Calculated properties

compound	space group	case	functional	result	measured
PtZn2	Fm-3m	-	DFT (PBE)	lattice constant a 5.961 Å	-
orthorhombic perovskite NaTaO3	Pnma	-	DFT (PBE)	lattice constant a 5.584 Å; lattice constant b 7.861 Å; c-axis length 5.528 Å; crystal density 6.897 g cm⁻³; average nearest-neighbor distance 2.086 Å; mean Ta–neighbor distance (6 nearest neighbors) 1.998 Å	a = 3.881 Å (perovskite, pseudocubic one-formula cell, on the paper's own axes), density = 7.119 g/cm³ (perovskite type, X-ray cell volume)
SnSiGe2	P63mc	Nb substituting for Sn, under +0.8% of biaxial strain in the (0001) plane (on the ordered crystal's own axes), 12.5% Nb	DFT (PBEsol)	lattice constant a 4.156 Å; c-axis length 13.51 Å; average distance from the dopant site to its 4 nearest neighbors 2.516 Å; relative change in volume per atom 0.113 %	-
SrHfSb2Te2	Pmm2	-0.75% biaxial strain in the (100) plane, indexed on the ordered cell	DFT (PBEsol)	lattice constant a 4.193 Å; lattice constant b 4.262 Å; c-axis length 9.208 Å	-
WReO6	Pmma	F substituting for O (site 5 of 5), 1 in 24	DFT (PBEsol)	lattice constant a 5.352 Å; lattice constant b 3.764 Å; c-axis length 10.71 Å; average distance from the dopant site to its 2 nearest neighbors 2.075 Å; relative change in volume per atom 0.510 %	-
ordered Sr0.5Ca0.5F2	P4/mmm	-	DFT (PBEsol)	lattice constant a 3.946 Å; c-axis length 5.617 Å; crystal density 3.866 g cm⁻³; average nearest-neighbor distance 2.397 Å; mean Ca–neighbor distance (8 nearest neighbors) 2.384 Å	-
ordered InSe0.75S0.25	Cm	-	PBE+D3(BJ)	lattice constant a 16.61 Å; lattice constant b 3.987 Å; c-axis length 6.902 Å; crystal density 5.343 g cm⁻³; average nearest-neighbor distance 2.609 Å; conventional unit cell angle β 97.94 deg	-
La3Y	P6_3/mmc	Sr atom occupying an Y lattice site (SrY), 1/6 substitution	DFT (PBE)	lattice constant a 7.564 Å; c-axis length 6.019 Å; average distance from the dopant site to its 12 nearest neighbors 3.841 Å; relative change in volume per atom 1.770 %	-
V2Mn	P-3m1	Fe atom occupying a Mn lattice site (Fe_Mn), 1/9 substitution	DFT (PBE)	lattice constant a 4.057 Å; c-axis length 2.587 Å; average distance from the dopant site to its 14 nearest neighbors 2.689 Å; relative change in volume per atom -0.157 %	-
CaMgF4	P4/mmm	Na atom occupying a Ca lattice site (NaCa), 1/4 substitution	r2SCAN meta-GGA	lattice constant a 3.610 Å; c-axis length 5.315 Å; average distance from the dopant site to its 8 nearest neighbors 2.339 Å; relative change in volume per atom -1.061 %	-
ordered Si0.5Ge0.25Sn0.25	P3m1	-	DFT (PBEsol)	lattice constant a 4.065 Å; c-axis length 6.725 Å; crystal density 4.270 g cm⁻³; average nearest-neighbor distance 2.431 Å; shortest distance between non-H atoms 2.361 Å	-
WC-type NbN	P-6m2	Ti substituting for Nb, 1 in 18	DFT (PBEsol)	lattice constant a 2.930 Å; c-axis length 2.846 Å; average distance from the dopant site to its 6 nearest neighbors 2.202 Å; relative change in volume per atom -0.627 %	-